Relaxed structures from a DFT study of these cases:
- tetrakis(tert-butoxo)hafnium adsorbed on chlorinated monoclinic HfO2(-111), with 2.3 terminal Cl and 6.9 bridging Cl per nm²
- the reaction Cl* + Hf(OtBu)4 → OtBu* + HfCl(OtBu)3 (Hf(OtBu)4 = tetrakis(tert-butoxo)hafnium) on chlorinated monoclinic HfO2(-111), with 2.3 terminal Cl and 6.9 bridging Cl per nm²

They can include metastable forms and reference structures, such as a clean host or a free molecule. Learned potentials proposed many of the starting structures, and made any amorphous part.

A slab (C16Cl24H36Hf37O64), relaxed in r2SCAN+rVV10 with the first 42 atoms held:
177
Lattice="11.8704 0 0 -4.9449 11.0328 0 0 0 35" pbc="T T F"
Cl 4.512 2.11 6
Cl -1.092 5.788 6.001
Cl 5.172 9.465 6
Cl -0.351 2.509 6.469
Cl 5.913 6.187 6.468
Cl 0.31 9.863 6.469
Cl 7.944 3.608 6.684
Cl 2.34 7.286 6.684
Cl -3.265 10.963 6.684
Cl 7.888 0.628 6.99
Cl 2.283 4.305 6.99
Cl -3.322 7.982 6.99
O 10.39 0.469 8.192
Hf 9.594 2.335 8.177
O 4.785 4.146 8.191
Hf 3.989 6.012 8.177
O -0.821 7.824 8.192
Hf -1.616 9.69 8.177
Hf 3.752 2.41 8.281
Hf -1.853 6.087 8.281
Hf 4.412 9.765 8.281
O 4.139 0.48 8.472
O -1.466 4.158 8.473
O 4.799 7.835 8.473
Hf 6.124 0.074 8.667
Hf 0.519 3.752 8.666
Hf 6.784 7.429 8.666
O 1.78 2.051 8.759
O 8.045 5.728 8.76
O 2.44 9.406 8.759
Hf 0.452 0.42 8.874
Hf 6.717 4.098 8.874
Hf 1.112 7.775 8.874
O 5.896 2.092 9.122
O 0.29 5.77 9.122
O 6.556 9.447 9.122
O -0.585 2.196 9.509
O 5.68 5.873 9.509
O 0.076 9.551 9.509
O 8.383 2.891 9.671
O 2.778 6.569 9.671
O -2.828 10.246 9.671
O 3.76 2.92 10.389
O -1.845 6.599 10.389
O 4.418 10.277 10.388
O 6.624 0.19 10.748
O 1.019 3.868 10.747
O 7.284 7.545 10.746
O 0.229 0.289 10.985
O 6.494 3.965 10.985
O 0.89 7.644 10.986
Hf 5.439 2.032 11.285
Hf -0.167 5.709 11.285
Hf 6.097 9.388 11.283
O 4.852 7.765 11.45
O 4.192 0.409 11.451
O -1.413 4.087 11.452
Hf -0.273 2.315 11.623
Hf 5.993 5.992 11.62
Hf 0.388 9.67 11.624
Hf 8.528 3.475 11.667
Hf 2.922 7.155 11.667
Hf -2.683 10.831 11.666
O 9.672 1.692 11.828
O 4.067 5.369 11.827
O -1.537 9.045 11.829
Hf 8.429 0.062 11.984
Hf 2.824 3.74 11.981
Hf -2.782 7.417 11.98
O 1.755 1.819 12.294
O 8.022 5.496 12.292
O 2.414 9.176 12.298
O 7.238 1.908 12.519
O 1.633 5.586 12.517
O -3.972 9.262 12.514
O 4.497 2.843 12.886
O -1.109 6.519 12.886
O 5.156 10.201 12.882
O -0.123 2.903 13.642
O 6.145 6.584 13.635
O 0.536 10.259 13.645
O 3.239 7.262 13.747
O -2.363 10.938 13.749
O 8.844 3.585 13.752
O 2.372 3.677 14.144
O -3.233 7.355 14.145
O 7.972 0.002 14.15
Hf 1.548 1.674 14.41
Hf 7.814 5.354 14.407
Hf 2.209 9.031 14.415
O 0.206 0.055 14.5
O 6.472 3.734 14.507
O 0.867 7.413 14.508
Hf 7.729 2.023 14.577
Hf 2.128 5.699 14.572
Hf -3.479 9.376 14.57
O 9.715 1.623 14.808
O 4.114 5.3 14.808
O -1.493 8.974 14.814
Hf 4.497 3.368 14.99
Hf -1.105 7.044 14.991
Hf 5.162 10.726 14.993
O 3.463 1.626 15.118
Hf -1.354 3.443 15.138
O -2.144 5.306 15.121
Hf 4.916 7.122 15.129
O 4.131 8.986 15.102
Hf -0.693 10.796 15.14
Cl 5.979 1.482 16.28
Cl 0.381 5.142 16.263
Cl 6.644 8.817 16.268
Cl 0.312 2.157 16.598
Cl 6.584 5.84 16.592
Cl 0.976 9.53 16.61
Cl 8.597 3.255 16.819
Cl 2.981 6.96 16.79
Cl -2.642 10.608 16.789
Cl 3.728 3.681 17.281
Cl -1.82 7.341 17.301
Cl 4.446 11.018 17.29
H 4.107 1.122 18.75
H 0.435 3.593 19.015
H 1.936 5.598 19.039
H 4.841 6.26 18.983
H 6.069 4.036 19.062
H -1.017 4.621 19.098
H 0.531 6.688 19.107
H -0.592 10.432 19.136
H 1.678 0.995 19.444
C 4.369 0.415 19.54
H 6.331 7.111 19.459
H 7.57 4.84 19.571
C -0.258 4.098 19.69
C 1.238 6.108 19.707
C 5.436 6.604 19.831
H -3.096 10.304 19.837
H 5.383 0.64 19.881
C 6.636 4.395 19.924
C 1.953 0.286 20.229
H -0.752 3.342 20.303
H 1.81 6.795 20.335
H 4.841 7.32 20.401
H 6.877 3.539 20.558
C 0.516 5.077 20.569
C 3.382 0.553 20.697
C 5.807 5.411 20.708
H -1.186 6.331 21.042
H 1.259 0.412 21.062
O 4.607 4.788 21.112
O 3.449 1.878 21.173
O 1.486 4.344 21.288
H -1.218 9.602 21.51
C -0.416 5.759 21.565
H 7.496 6.362 21.687
Hf 3.214 3.671 21.816
C -1.185 10.644 21.837
C 6.558 5.869 21.954
H -0.904 5.013 22.195
H 0.148 6.438 22.206
H -0.176 10.867 22.188
H 5.946 6.57 22.525
H 6.786 5.012 22.591
H -1.878 10.769 22.671
O 3.313 3.668 23.729
H 3.757 1.437 25.044
H 2.017 1.767 25.025
C 3.253 3.534 25.132
H 1.182 4.139 25.196
H 5.395 3.332 25.313
H 4.811 4.999 25.425
H 2.333 5.47 25.386
C 2.971 2.071 25.46
C 2.131 4.43 25.648
C 4.599 3.966 25.706
H 2.928 1.91 26.539
H 2.038 4.356 26.734
H 4.602 3.893 26.796

A slab (C16Cl24H36Hf37O64), relaxed in r2SCAN+rVV10 with the first 42 atoms held:
177
Lattice="11.8704 0 0 -4.9449 11.0328 0 0 0 35" pbc="T T F"
Cl 4.512 2.11 6
Cl -1.092 5.788 6.001
Cl 5.172 9.465 6
Cl -0.351 2.509 6.469
Cl 5.913 6.187 6.468
Cl 0.31 9.863 6.469
Cl 7.944 3.608 6.684
Cl 2.34 7.286 6.684
Cl -3.265 10.963 6.684
Cl 7.888 0.628 6.99
Cl 2.283 4.305 6.99
Cl -3.322 7.982 6.99
O 10.39 0.469 8.192
Hf 9.594 2.335 8.177
O 4.785 4.146 8.191
Hf 3.989 6.012 8.177
O -0.821 7.824 8.192
Hf -1.616 9.69 8.177
Hf 3.752 2.41 8.281
Hf -1.853 6.087 8.281
Hf 4.412 9.765 8.281
O 4.139 0.48 8.472
O -1.466 4.158 8.473
O 4.799 7.835 8.473
Hf 6.124 0.074 8.667
Hf 0.519 3.752 8.666
Hf 6.784 7.429 8.666
O 1.78 2.051 8.759
O 8.045 5.728 8.76
O 2.44 9.406 8.759
Hf 0.452 0.42 8.874
Hf 6.717 4.098 8.874
Hf 1.112 7.775 8.874
O 5.896 2.092 9.122
O 0.29 5.77 9.122
O 6.556 9.447 9.122
O -0.585 2.196 9.509
O 5.68 5.873 9.509
O 0.076 9.551 9.509
O 8.383 2.891 9.671
O 2.778 6.569 9.671
O -2.828 10.246 9.671
O 3.76 2.921 10.39
O -1.845 6.6 10.389
O 4.419 10.277 10.387
O 6.624 0.19 10.748
O 1.02 3.868 10.747
O 7.284 7.545 10.746
O 0.23 0.29 10.985
O 6.494 3.966 10.985
O 0.89 7.644 10.986
Hf 5.439 2.031 11.285
Hf -0.167 5.71 11.285
Hf 6.099 9.388 11.283
O -1.413 4.087 11.45
O 4.851 7.765 11.448
O 4.192 0.409 11.451
Hf -0.273 2.316 11.623
Hf 5.993 5.992 11.62
Hf 0.387 9.671 11.625
Hf 8.529 3.477 11.666
Hf 2.923 7.155 11.666
Hf -2.683 10.832 11.667
O 9.673 1.692 11.829
O 4.067 5.368 11.829
O -1.537 9.047 11.83
Hf 8.43 0.061 11.982
Hf 2.824 3.738 11.982
Hf -2.78 7.417 11.981
O 1.754 1.82 12.296
O 8.022 5.497 12.291
O 2.414 9.175 12.297
O 7.239 1.909 12.516
O 1.633 5.584 12.516
O -3.97 9.264 12.514
O 4.495 2.837 12.888
O -1.109 6.519 12.886
O 5.158 10.2 12.881
O -0.124 2.907 13.643
O 6.143 6.584 13.635
O 0.534 10.259 13.647
O 3.239 7.262 13.747
O 8.847 3.587 13.751
O -2.361 10.944 13.753
O 7.975 0.001 14.145
O 2.373 3.678 14.149
O -3.234 7.356 14.146
Hf 1.546 1.678 14.413
Hf 7.816 5.356 14.406
Hf 2.207 9.032 14.414
O 0.207 0.057 14.499
O 6.473 3.736 14.507
O 0.865 7.412 14.506
Hf 7.732 2.023 14.57
Hf 2.126 5.701 14.57
Hf -3.479 9.378 14.571
O 9.715 1.623 14.81
O 4.112 5.3 14.811
O -1.495 8.975 14.815
Hf 4.5 3.368 14.994
Hf -1.105 7.046 14.994
Hf 5.161 10.726 14.991
O 3.454 1.632 15.143
Hf -1.354 3.443 15.141
O -2.142 5.306 15.122
Hf 4.915 7.122 15.129
O 4.129 8.985 15.101
Hf -0.697 10.799 15.143
Cl 5.985 1.461 16.253
Cl 0.387 5.138 16.27
Cl 6.641 8.823 16.264
Cl 0.309 2.155 16.599
Cl 6.597 5.852 16.587
Cl 0.971 9.522 16.61
Cl 8.591 3.253 16.82
Cl 2.977 6.959 16.788
Cl -2.64 10.598 16.802
Cl 3.833 3.698 17.309
Cl -1.808 7.337 17.303
Cl 4.436 11.01 17.288
H 4.007 1.187 18.723
H 6.286 2.24 19.03
H 4.887 6.38 18.952
H 1.297 3.386 19.063
H -0.333 10.586 19.113
H 2.163 5.733 19.164
H 6.022 7.736 19.172
H 6.964 0.621 19.316
H -0.381 3.945 19.266
H 6.741 4.693 19.338
H 0.51 6.365 19.339
C 4.217 0.483 19.532
H 7.918 6.006 19.549
C 5.347 7.046 19.686
C 6.501 1.488 19.793
C 0.527 3.637 19.795
C 1.382 5.988 19.882
H 3.276 0.259 20.038
C 7.188 5.376 20.064
H 4.556 7.626 20.164
H 0.3 2.742 20.379
C 5.208 1.107 20.511
H 7.215 1.918 20.499
H 1.757 6.782 20.531
C 1.032 4.752 20.706
C 6.098 6.216 20.725
H 7.709 4.781 20.817
O 4.628 2.283 21.027
O 2.207 4.299 21.343
O 5.169 5.343 21.33
H -0.931 5.44 21.32
H 1.007 10.264 21.31
H 7.414 7.811 21.382
C 5.492 0.155 21.668
C -0.002 5.088 21.776
C 6.689 7.113 21.807
Hf 4.019 3.903 21.858
H -0.382 10.937 22.183
H 5.898 7.686 22.294
H 6.167 0.626 22.385
H -0.221 4.205 22.378
H 0.379 5.87 22.435
H 7.191 6.506 22.563
O 4.112 3.711 23.764
H 6.31 4.647 24.885
H 5.021 5.856 24.996
H 5.776 2.204 25.146
C 4.336 3.813 25.153
H 4.109 1.685 25.439
C 5.377 4.903 25.392
H 2.645 5.125 25.439
H 2.268 3.405 25.614
C 4.844 2.463 25.651
C 3.014 4.173 25.824
H 5.583 5.023 26.457
H 5.027 2.487 26.727
H 3.133 4.257 26.906

A slab (C16Cl24H36Hf37O64), relaxed in r2SCAN+rVV10 with the first 42 atoms held:
177
Lattice="11.8704 0 0 -4.9449 11.0328 0 0 0 35" pbc="T T F"
Cl 4.512 2.11 6
Cl -1.092 5.788 6.001
Cl 5.172 9.465 6
Cl -0.351 2.509 6.469
Cl 5.913 6.187 6.468
Cl 0.31 9.863 6.469
Cl 7.944 3.608 6.684
Cl 2.34 7.286 6.684
Cl -3.265 10.963 6.684
Cl 7.888 0.628 6.99
Cl 2.283 4.305 6.99
Cl -3.322 7.982 6.99
O 10.39 0.469 8.192
Hf 9.594 2.335 8.177
O 4.785 4.146 8.191
Hf 3.989 6.012 8.177
O -0.821 7.824 8.192
Hf -1.616 9.69 8.177
Hf 3.752 2.41 8.281
Hf -1.853 6.087 8.281
Hf 4.412 9.765 8.281
O 4.139 0.48 8.472
O -1.466 4.158 8.473
O 4.799 7.835 8.473
Hf 6.124 0.074 8.667
Hf 0.519 3.752 8.666
Hf 6.784 7.429 8.666
O 1.78 2.051 8.759
O 8.045 5.728 8.76
O 2.44 9.406 8.759
Hf 0.452 0.42 8.874
Hf 6.717 4.098 8.874
Hf 1.112 7.775 8.874
O 5.896 2.092 9.122
O 0.29 5.77 9.122
O 6.556 9.447 9.122
O -0.585 2.196 9.509
O 5.68 5.873 9.509
O 0.076 9.551 9.509
O 8.383 2.891 9.671
O 2.778 6.569 9.671
O -2.828 10.246 9.671
O 3.76 2.921 10.388
O -1.845 6.598 10.388
O 4.42 10.276 10.389
O 6.624 0.19 10.748
O 1.019 3.868 10.747
O 7.284 7.545 10.747
O 0.229 0.289 10.985
O 6.494 3.966 10.986
O 0.89 7.645 10.985
Hf 5.439 2.032 11.284
Hf -0.166 5.71 11.283
Hf 6.098 9.388 11.284
O 4.193 0.409 11.451
O -1.413 4.087 11.451
O 4.852 7.764 11.451
Hf -0.273 2.315 11.621
Hf 5.992 5.993 11.622
Hf 0.388 9.671 11.625
Hf 8.528 3.476 11.667
Hf 2.922 7.156 11.667
Hf -2.682 10.833 11.666
O 9.672 1.69 11.828
O 4.067 5.369 11.827
O -1.538 9.047 11.829
Hf 8.429 0.06 11.983
Hf 2.823 3.74 11.98
Hf -2.782 7.417 11.979
O 1.755 1.819 12.293
O 8.02 5.496 12.294
O 2.414 9.176 12.297
O 7.238 1.906 12.518
O 1.633 5.587 12.516
O -3.971 9.265 12.515
O 4.496 2.843 12.884
O -1.107 6.522 12.882
O 5.157 10.196 12.886
O -0.124 2.902 13.64
O 6.143 6.585 13.641
O 0.537 10.26 13.646
O 8.844 3.582 13.75
O 3.24 7.266 13.751
O -2.363 10.942 13.751
O 7.976 0 14.149
O 2.369 3.679 14.142
O -3.233 7.356 14.14
Hf 1.547 1.677 14.409
Hf 7.811 5.354 14.411
Hf 2.207 9.032 14.415
O 0.209 0.057 14.506
O 6.473 3.734 14.505
O 0.867 7.415 14.507
Hf 7.732 2.021 14.572
Hf 2.128 5.7 14.571
Hf -3.475 9.377 14.569
O 9.717 1.619 14.813
O 4.114 5.301 14.797
O -1.491 8.978 14.81
Hf 4.498 3.369 14.987
Hf -1.107 7.045 14.985
Hf 5.162 10.722 14.994
O 3.462 1.63 15.119
Hf -1.354 3.442 15.135
O -2.142 5.304 15.106
Hf 4.912 7.119 15.137
O 4.122 8.983 15.123
Hf -0.694 10.799 15.141
Cl 5.981 1.473 16.265
Cl 0.372 5.151 16.257
Cl 6.652 8.817 16.254
Cl 0.319 2.166 16.599
Cl 6.572 5.833 16.602
Cl 0.973 9.523 16.614
Cl 8.6 3.261 16.812
Cl 2.976 6.931 16.807
Cl -2.619 10.612 16.815
Cl 3.731 3.693 17.269
Cl -1.864 7.335 17.274
Cl 4.447 11.015 17.299
H 5.133 7.912 18.538
H 6.178 3.059 18.742
H 4.229 1.392 18.776
H 0.065 3.986 18.767
H 0.818 6.413 19.044
H 5.312 0.096 19.345
H 7.279 1.763 19.266
H 6.62 7.279 19.277
C 5.776 7.957 19.419
H 6.152 8.979 19.514
C 6.595 2.543 19.61
C 4.669 0.924 19.658
H -1.401 4.351 19.701
C -0.36 4.026 19.77
H 3.116 8.385 19.906
H -0.617 6.771 20.016
C 0.408 6.398 20.056
H -0.33 3.018 20.188
H 7.163 3.27 20.195
H 3.859 0.521 20.268
O 4.515 6.219 20.447
C 5.464 1.959 20.452
O 1.809 4.542 20.599
C 0.464 4.983 20.625
C 4.967 7.55 20.643
H 1.003 7.074 20.674
O 4.591 3.009 20.813
C 3.75 8.461 20.792
H 4.055 9.503 20.912
Hf 3.649 4.647 21.177
H 6.688 0.503 21.497
C 6.019 1.335 21.73
H 3.165 8.167 21.668
H 6.696 6.94 21.786
C 5.831 7.597 21.9
C -0.028 4.969 22.07
H -1.065 5.306 22.134
H 6.189 8.61 22.092
H 6.578 2.08 22.299
H 5.203 0.962 22.351
H 0.035 3.957 22.476
H 0.592 5.626 22.683
H 5.251 7.26 22.762
O 3.616 4.923 23.072
H 3.321 2.518 24.121
H 5.598 3.575 24.175
H 1.879 3.497 24.446
C 3.727 4.612 24.449
H 5.773 5.299 24.546
C 2.925 3.343 24.718
C 5.202 4.397 24.774
H 2.115 5.947 24.977
H 3.719 6.697 25.01
C 3.162 5.787 25.24
H 2.973 3.062 25.772
H 5.34 4.156 25.83
H 3.226 5.603 26.314

A slab (C16Cl24H36Hf37O64), relaxed in r2SCAN+rVV10 with the first 42 atoms held:
177
Lattice="11.8704 0 0 -4.9449 11.0328 0 0 0 35" pbc="T T F"
Cl 4.512 2.11 6
Cl -1.092 5.788 6.001
Cl 5.172 9.465 6
Cl -0.351 2.509 6.469
Cl 5.913 6.187 6.468
Cl 0.31 9.863 6.469
Cl 7.944 3.608 6.684
Cl 2.34 7.286 6.684
Cl -3.265 10.963 6.684
Cl 7.888 0.628 6.99
Cl 2.283 4.305 6.99
Cl -3.322 7.982 6.99
O 10.39 0.469 8.192
Hf 9.594 2.335 8.177
O 4.785 4.146 8.191
Hf 3.989 6.012 8.177
O -0.821 7.824 8.192
Hf -1.616 9.69 8.177
Hf 3.752 2.41 8.281
Hf -1.853 6.087 8.281
Hf 4.412 9.765 8.281
O 4.139 0.48 8.472
O -1.466 4.158 8.473
O 4.799 7.835 8.473
Hf 6.124 0.074 8.667
Hf 0.519 3.752 8.666
Hf 6.784 7.429 8.666
O 1.78 2.051 8.759
O 8.045 5.728 8.76
O 2.44 9.406 8.759
Hf 0.452 0.42 8.874
Hf 6.717 4.098 8.874
Hf 1.112 7.775 8.874
O 5.896 2.092 9.122
O 0.29 5.77 9.122
O 6.556 9.447 9.122
O -0.585 2.196 9.509
O 5.68 5.873 9.509
O 0.076 9.551 9.509
O 8.383 2.891 9.671
O 2.778 6.569 9.671
O -2.828 10.246 9.671
O 3.759 2.922 10.388
O -1.845 6.599 10.39
O 4.421 10.275 10.388
O 6.624 0.19 10.747
O 1.019 3.868 10.747
O 7.284 7.545 10.748
O 0.229 0.289 10.985
O 6.495 3.968 10.985
O 0.889 7.643 10.985
Hf 5.438 2.033 11.283
Hf -0.167 5.71 11.285
Hf 6.099 9.387 11.284
O 4.191 0.409 11.448
O -1.413 4.087 11.45
O 4.852 7.764 11.453
Hf -0.273 2.315 11.622
Hf 5.993 5.993 11.624
Hf 0.387 9.669 11.62
Hf 8.528 3.478 11.666
Hf 2.923 7.153 11.667
Hf -2.682 10.832 11.666
O 9.673 1.691 11.828
O 4.068 5.368 11.83
O -1.539 9.046 11.828
Hf 8.429 0.062 11.979
Hf 2.824 3.739 11.982
Hf -2.781 7.416 11.983
O 1.754 1.82 12.295
O 8.02 5.498 12.297
O 2.416 9.173 12.292
O 7.239 1.909 12.513
O 1.634 5.585 12.518
O -3.972 9.263 12.518
O 4.496 2.842 12.883
O -1.108 6.521 12.886
O 5.157 10.198 12.885
O -0.123 2.907 13.642
O 6.141 6.581 13.645
O 0.537 10.258 13.637
O 8.848 3.586 13.748
O -2.366 10.94 13.749
O 3.24 7.262 13.752
O 7.976 0.001 14.141
O 2.37 3.679 14.147
O -3.235 7.356 14.149
Hf 1.547 1.678 14.412
Hf 7.813 5.353 14.414
Hf 2.207 9.032 14.407
O 0.207 0.059 14.507
O 6.471 3.737 14.5
O 0.868 7.409 14.507
Hf 7.732 2.023 14.567
Hf 2.127 5.7 14.575
Hf -3.479 9.378 14.572
O 9.718 1.622 14.81
O 4.111 5.3 14.814
O -1.495 8.976 14.814
Hf 4.5 3.369 14.993
Hf -1.104 7.046 14.994
Hf 5.158 10.723 14.988
O 3.462 1.63 15.113
Hf -1.351 3.442 15.137
O -2.138 5.307 15.116
Hf 4.911 7.121 15.142
O 4.121 8.984 15.118
Hf -0.693 10.8 15.132
Cl 5.983 1.464 16.255
Cl 0.382 5.142 16.273
Cl 6.643 8.83 16.265
Cl 0.314 2.163 16.605
Cl 6.583 5.849 16.606
Cl 0.976 9.519 16.589
Cl 8.568 3.268 16.786
Cl 2.987 6.935 16.819
Cl -2.611 10.616 16.811
Cl 3.8 3.66 17.295
Cl -1.817 7.338 17.303
Cl 4.404 11.03 17.285
H 5.025 8.576 18.838
H 6.598 0.412 18.928
H 6.843 10.344 18.915
H 10.332 2.34 18.965
H -0.063 11.009 19.119
H -1.117 4.059 19.164
H 6.212 7.284 19.154
H -3.804 9.082 19.195
H 2.384 9.065 19.289
H 0.7 8.531 19.487
H 7.919 2.838 19.631
C 5.547 8.016 19.618
C 5.789 0.279 19.651
C -1.203 3.096 19.677
C 7.356 9.757 19.68
H 8.317 4.556 19.841
H -0.215 2.808 20.044
C 1.573 8.932 20.009
H 5.6 1.237 20.14
H 4.802 7.48 20.21
C 8.291 3.583 20.338
H -3.957 10.444 20.321
C 6.335 8.978 20.505
C 1.251 10.264 20.683
C 9.678 3.182 20.837
H 1.894 8.204 20.757
O 5.428 9.898 21.067
H 7.593 3.637 21.176
H 7.74 7.496 21.239
H -0.767 9.73 21.273
O 2.418 10.726 21.328
O 9.585 1.902 21.422
H -1.606 5.169 21.483
C 7.024 8.22 21.636
C 0.158 10.087 21.732
Hf 9.152 0.09 21.898
C -1.698 4.162 21.896
H 4.901 0.006 22.227
H 6.284 7.685 22.235
H -0.723 3.848 22.271
H 7.556 8.917 22.285
H 0.475 9.365 22.486
H 9.473 4.191 22.734
O 4.314 10.933 23.802
H 3.152 9.044 25.226
H 2.11 10.474 25.161
C 4.221 10.918 25.209
H 8.067 1.744 25.275
H 9.825 1.935 25.365
H 5.655 9.314 25.375
H 6.365 10.934 25.457
C 3.021 10.061 25.598
C 8.984 1.322 25.691
C 5.513 10.324 25.762
H 2.9 10.022 26.683
H 8.922 1.365 26.78
H 5.49 10.28 26.853

A slab (C16Cl24H36Hf37O64), relaxed in r2SCAN+rVV10 with the first 42 atoms held:
177
Lattice="11.8704 0 0 -4.9449 11.0328 0 0 0 35" pbc="T T F"
Cl 4.512 2.11 6
Cl -1.092 5.788 6.001
Cl 5.172 9.465 6
Cl -0.351 2.509 6.469
Cl 5.913 6.187 6.468
Cl 0.31 9.863 6.469
Cl 7.944 3.608 6.684
Cl 2.34 7.286 6.684
Cl -3.265 10.963 6.684
Cl 7.888 0.628 6.99
Cl 2.283 4.305 6.99
Cl -3.322 7.982 6.99
O 10.39 0.469 8.192
Hf 9.594 2.335 8.177
O 4.785 4.146 8.191
Hf 3.989 6.012 8.177
O -0.821 7.824 8.192
Hf -1.616 9.69 8.177
Hf 3.752 2.41 8.281
Hf -1.853 6.087 8.281
Hf 4.412 9.765 8.281
O 4.139 0.48 8.472
O -1.466 4.158 8.473
O 4.799 7.835 8.473
Hf 6.124 0.074 8.667
Hf 0.519 3.752 8.666
Hf 6.784 7.429 8.666
O 1.78 2.051 8.759
O 8.045 5.728 8.76
O 2.44 9.406 8.759
Hf 0.452 0.42 8.874
Hf 6.717 4.098 8.874
Hf 1.112 7.775 8.874
O 5.896 2.092 9.122
O 0.29 5.77 9.122
O 6.556 9.447 9.122
O -0.585 2.196 9.509
O 5.68 5.873 9.509
O 0.076 9.551 9.509
O 8.383 2.891 9.671
O 2.778 6.569 9.671
O -2.828 10.246 9.671
O 3.76 2.921 10.39
O -1.845 6.599 10.389
O 4.419 10.277 10.388
O 6.623 0.19 10.748
O 1.019 3.868 10.747
O 7.284 7.545 10.746
O 0.229 0.289 10.985
O 6.494 3.965 10.985
O 0.89 7.644 10.986
Hf 5.438 2.032 11.285
Hf -0.167 5.709 11.284
Hf 6.098 9.388 11.283
O 4.851 7.764 11.449
O 4.192 0.409 11.451
O -1.413 4.087 11.451
Hf -0.273 2.315 11.623
Hf 5.992 5.992 11.619
Hf 0.387 9.67 11.624
Hf 8.528 3.475 11.667
Hf 2.922 7.155 11.667
Hf -2.683 10.832 11.667
O 9.672 1.691 11.828
O 4.067 5.368 11.828
O -1.537 9.046 11.829
Hf 8.429 0.061 11.983
Hf 2.824 3.739 11.982
Hf -2.782 7.417 11.98
O 1.755 1.819 12.295
O 8.021 5.496 12.291
O 2.414 9.175 12.298
O 7.238 1.908 12.518
O 1.633 5.585 12.517
O -3.971 9.263 12.514
O 4.496 2.841 12.887
O -1.109 6.519 12.886
O 5.156 10.2 12.882
O -0.123 2.903 13.643
O 6.144 6.584 13.635
O 0.535 10.26 13.645
O 3.239 7.262 13.747
O -2.363 10.939 13.75
O 8.845 3.585 13.752
O 7.972 0.001 14.149
O 2.371 3.677 14.146
O -3.234 7.355 14.145
Hf 1.547 1.674 14.411
Hf 7.814 5.355 14.407
Hf 2.208 9.032 14.414
O 0.206 0.055 14.5
O 6.472 3.734 14.507
O 0.866 7.413 14.507
Hf 7.729 2.023 14.574
Hf 2.128 5.7 14.571
Hf -3.479 9.376 14.57
O 9.714 1.623 14.809
O 4.113 5.3 14.81
O -1.493 8.974 14.814
Hf 4.498 3.368 14.993
Hf -1.105 7.044 14.991
Hf 5.161 10.726 14.993
O 3.462 1.627 15.124
Hf -1.355 3.443 15.138
O -2.144 5.306 15.12
Hf 4.915 7.122 15.129
O 4.129 8.985 15.103
Hf -0.693 10.796 15.141
Cl 5.983 1.478 16.275
Cl 0.382 5.144 16.264
Cl 6.643 8.817 16.267
Cl 0.31 2.157 16.599
Cl 6.585 5.841 16.59
Cl 0.975 9.528 16.609
Cl 8.597 3.256 16.819
Cl 2.979 6.958 16.791
Cl -2.644 10.605 16.79
Cl 3.747 3.681 17.289
Cl -1.824 7.338 17.3
Cl 4.445 11.015 17.29
H 4.185 1.064 18.674
H 0.817 3.673 18.969
H 4.813 6.248 18.984
H 6.164 4.111 19.115
H -0.788 4.439 19.068
H -0.551 10.388 19.142
H 1.983 5.875 19.191
H 0.418 6.716 19.25
H 1.781 1.039 19.44
H 6.25 7.23 19.359
C 4.454 0.39 19.491
H 7.637 5.033 19.488
C 0.033 4.009 19.65
H 5.484 0.602 19.788
C 5.413 6.675 19.791
C 6.756 4.551 19.921
C 1.186 6.223 19.852
H -3.026 10.368 19.92
H -0.345 3.14 20.195
C 2.06 0.366 20.253
H 4.787 7.368 20.355
H 1.611 6.953 20.544
H 7.089 3.748 20.582
C 0.611 5.037 20.619
C 3.507 0.621 20.667
C 5.909 5.554 20.702
H 1.393 0.554 21.098
O 3.622 1.97 21.059
H -1.285 5.97 21.1
O 4.778 4.882 21.21
O 1.662 4.419 21.332
H 7.584 6.662 21.525
C -0.449 5.493 21.616
H -1.127 9.711 21.586
Hf 3.383 3.716 21.824
C -1.049 10.769 21.848
C 6.7 6.125 21.875
H -0.828 4.639 22.18
H -0.022 10.979 22.151
H -0.02 6.209 22.32
H 6.077 6.816 22.447
H 7.021 5.32 22.539
H -1.707 10.967 22.697
O 3.453 3.575 23.734
H 1.185 3.918 25.024
H 2.073 5.448 24.985
C 3.33 3.698 25.134
H 4.588 5.451 25.185
H 2.427 1.747 25.334
H 5.459 3.926 25.407
C 2.04 4.455 25.438
H 4.192 1.748 25.466
C 3.285 2.294 25.729
C 4.542 4.466 25.652
H 1.894 4.568 26.514
H 4.492 4.595 26.735
H 3.203 2.332 26.817
